| crystal | case | functional | remark | integrated IR absorption intensity per cell, polarised along the surface normal [km/mol] |
|---|---|---|---|---|
| α-cristobalite SiO₂(101) slab bearing 4.9 single silanols (≡Si-OH) per square nanometer of surface | band of the twist of SiH2 bonded to Cl and O (one mode per cell) at the reacting site after the step O-SiMe3* + SiH2Cl2 → O-SiH2Cl* + SiMe3Cl (earlier: SiMe3(NMe2) binds at O-H and loses NMe2 as HNMe2), 1.6 nm² cell | rev-vdW-DF2 | not checked against measurements; the product may have lower forms | 0.9 |